Calculated properties

DFT-PBEsol run on Li2RaSnSe4 (I-42m) finished: directionally averaged hole effective mass (harmonic mean) = 0.725 m₀, arithmetic mean of the Voigt and Reuss shear moduli = 16.20 GPa, VRH Young's modulus = 41.91 GPa, stiffness matrix element C11 = 59.84 GPa, stiffness matrix element C12 = 29.28 GPa
DFT-r2SCAN run on CaNbO4 (#2) (remark: doubtful) finished: directionally averaged hole effective mass (harmonic mean) = 3.768 m₀
r2SCAN+D4 run on In2Ga6Se7S (Cm) finished: directionally averaged hole effective mass (harmonic mean) = 0.333 m₀
DFT-PBEsol run on BaBiAgSSe2 (Cmcm) finished: directionally averaged hole effective mass (harmonic mean) = 0.363 m₀
rev-vdW-DF2 run on BaSrTl4O4 (#10) (remark: doubtful) finished: directionally averaged hole effective mass (harmonic mean) = 0.628 m₀
DFT-PBEsol run on Zn3SSe2 (#9) finished: directionally averaged hole effective mass (harmonic mean) = 0.266 m₀
r2SCAN+D3(BJ)-ATM run on Cu2ZnI4 (#121) finished: directionally averaged hole effective mass (harmonic mean) = 0.666 m₀
DFT-r2SCAN run on CsHg2GaSe4 (#23) finished: directionally averaged hole effective mass (harmonic mean) = 1.522 m₀
AM05 run on Ba3CaMg4P4H4 (#107) finished: directionally averaged hole effective mass (harmonic mean) = 1.419 m₀
mTASK run on AgHg2AlTe4 (I-42m) finished: directionally averaged hole effective mass (harmonic mean) = 0.263 m₀
HISS+SOC run on Al5In2GaSb4As4 (#1) finished: directionally averaged hole effective mass (harmonic mean) = 0.207 m₀, alloy formation enthalpy from the Cm parent compounds Al5Ga3Sb4As4 and Al5In3Sb4As4 = 3.858 meV per atom
DFT-PBEsol run on Na4BaAs2 (R-3m) finished: directionally averaged hole effective mass (harmonic mean) = 0.615 m₀, arithmetic mean of the Voigt and Reuss shear moduli = 17.62 GPa, VRH Young's modulus = 43.70 GPa, stiffness matrix element C11 = 59.65 GPa, stiffness matrix element C12 = 19.48 GPa
WC run on GaNbO4 (#30) finished: directionally averaged hole effective mass (harmonic mean) = 2.286 m₀
DFT (LDA) run on ZnS2C2O6F6 (R-3), sheet, 2 layers finished: directionally averaged hole effective mass (harmonic mean) = 2.342 m₀
TM run on CdPSe2S (C2/m), sheet, 2 layers finished: directionally averaged hole effective mass (harmonic mean) = 0.577 m₀
r2SCAN+D4 run on LiCN4H2O (P-1), sheet, 1 layer (remark: doubtful) finished: directionally averaged hole effective mass (harmonic mean) = 7.136 m₀